Calculated properties

compound & space group & case & functional & remark & result & experiment \\
\hline
triclinic C$_{22}$H$_{24}$S$_{2}$ & P$\bar{1}$ & at a pressure of 3 GPa & r2SCAN+rVV10 & doubtful & hole mass (harmonic mean over directions) 1.688 m_e & - \\
TiSiO4 & Pmmm & - & mBJ & - & hole mass (harmonic mean over directions) 2.266 m_e & - \\
trigonal CoCuH$_{6}$K$_{2}$ & P$\bar{3}$m1 & - & LDA & doubtful & hole mass (harmonic mean over directions) 2.050 m_e & - \\
TlPbI3 & Cmcm & +3.6% biaxial strain in the (001) plane, other dimensions held & r2SCAN & doubtful & hole mass (harmonic mean over directions) 0.875 m_e & - \\
tetragonal CdGeSe$_{4}$Zn & I$\bar{4}$ & -1.5% (001) biaxial strain & HSE06 & doubtful & hole mass (harmonic mean over directions) 0.370 m_e & - \\
tetragonal AgHRaS & P4/nmm & - & r2SCAN & - & hole mass (harmonic mean over directions) 0.900 m_e; shear modulus (Hill average) 22.30 GPa; Young's modulus (Hill average) 57.50 GPa; elastic constant C11 84.83 GPa; elastic constant C12 23.31 GPa & - \\
monoclinic C$_{6}$H$_{8}$N$_{2}$O$_{2}$Te & P2$_{1}$/c & - & r2SCAN+D3(BJ) & - & hole mass (harmonic mean over directions) 5.190 m_e & - \\
rhombohedral F$_{6}$GaTl & R$\bar{3}$ & -1.5% (0001) biaxial strain & PBEsol & doubtful & hole mass (harmonic mean over directions) 2.790 m_e & - \\
monoclinic SSe$_{2}$ & P2$_{1}$ & - & MN15-L & - & hole mass (harmonic mean over directions) 0.997 m_e & - \\
tetragonal BeCd$_{3}$S$_{4}$ & I$\bar{4}$2m & - & GLLB-SC & - & hole mass (harmonic mean over directions) 0.476 m_e & - \\
ZrPtS4 & C2/m & - & TASK & doubtful & hole mass (harmonic mean over directions) 1.054 m_e & - \\
Cs2NaScCl6 double perovskite & Fm-3m & +2% biaxial strain in the (001) plane & mBEEF & doubtful & hole mass (harmonic mean over directions) 2.073 m_e & - \\
rhombohedral Al$_{2}$GaInP$_{4}$ & R3m & - & PBEsol & - & hole mass (harmonic mean over directions) 0.288 m_e & - \\
Cs3AuGe4 & Pmmn & -0.5% uniaxial strain along [010] & r2SCAN & doubtful & hole mass (harmonic mean over directions) 0.468 m_e & - \\
monoclinic C$_{3}$IN & P2$_{1}$/m & - & HSE06+D3 & doubtful & hole mass (harmonic mean over directions) 1.917 m_e & - \\
monoclinic C$_{7}$H$_{8}$N$_{4}$S & P2$_{1}$ & at a pressure of 2 GPa & r2SCAN+D3(BJ) & - & hole mass (harmonic mean over directions) 2.201 m_e & - \\
hexagonal AlLaOSi & P6$_{3}$mc & at a pressure of 5 GPa & r2SCAN & - & hole mass (harmonic mean over directions) 0.709 m_e & - \\
Zn2Cd2SSeTe2 & Amm2 & -0.8% (001) biaxial strain & PBEsol & - & hole mass (harmonic mean over directions) 0.147 m_e; energy relative to the unstrained cell 0.734 meV/atom; mean in-plane stress, positive in tension -0.463 GPa & - \\
monoclinic AgSe$_{2}$Y & C2/m & +1.5% (100) biaxial strain & r2SCAN & - & hole mass (harmonic mean over directions) 0.679 m_e; energy relative to the unstrained cell 3.030 meV/atom; mean in-plane stress, positive in tension 1.252 GPa & - \\
ZnS & P3m1 & +2% biaxial strain in the (10-10) plane, other dimensions held & r2SCAN & - & hole mass (harmonic mean over directions) 0.470 m_e; energy relative to the unstrained cell 8.209 meV/atom; mean in-plane stress, positive in tension 3.453 GPa & unstrained ZnS (phase not stated): hole mass = 0.57 m_e (average weighted mass) \\
tetragonal Ge$_{2}$HgMgP$_{4}$ & I$\bar{4}$ & - & MS-PBEl & - & hole mass (harmonic mean over directions) 0.272 m_e & - \\
B3 BeS & - & - & PBEsol & - & hole mass (harmonic mean over directions) 0.452 m_e & - \\
monoclinic HfPtSSe$_{3}$ & Cm & - & LAK & - & hole mass (harmonic mean over directions) 1.262 m_e; median energy of the optical transitions 3.673 eV & - \\
orthorhombic HgLi$_{2}$Se$_{4}$Si & Ama2 & - & r2SCAN & doubtful & hole mass (harmonic mean over directions) 0.687 m_e & - \\
trigonal Cl$_{6}$Mg$_{2}$Pb & P$\bar{3}$1m & - & LDA & doubtful & hole mass (harmonic mean over directions) 1.338 m_e & - \\
C4H6N2S2Sn & Pmmn & at 3 GPa & rVV10 & - & hole mass (harmonic mean over directions) 2.335 m_e & - \\
A-type O$_{3}$Y$_{2}$ & P$\bar{3}$m1 & -1% uniaxial strain parallel to [11$\bar{2}$0] & PBEsol & - & hole mass (harmonic mean over directions) 0.874 m_e; energy relative to the unstrained cell 0.374 meV/atom; uniaxial stress, positive in tension -0.887 GPa & - \\
AuS2Cl & C2221 & -1% uniaxial strain along [100] & r2SCAN & - & hole mass (harmonic mean over directions) 1.510 m_e & - \\
cubic C$_{4}$H$_{6}$AuF$_{6}$N$_{2}$P & Pa$\bar{3}$ & +1% uniaxial strain parallel to [110] & r2SCAN+D3(BJ) & doubtful & hole mass (harmonic mean over directions) 5.020 m_e & - \\
tetragonal BiBr$_{2}$Ca$_{3}$Cl & P4/mmm & - & r2SCAN & - & hole mass (harmonic mean over directions) 0.350 m_e & - \\
trigonal BaFeO$_{6}$Te & P312 & - & mBEEF & - & hole mass (harmonic mean over directions) 3.877 m_e; largest spin moment on one atom 1.731 μB & - \\
HfGe2SiO8 & Cmmm & - & PBEsol & - & hole mass (harmonic mean over directions) 1.690 m_e & - \\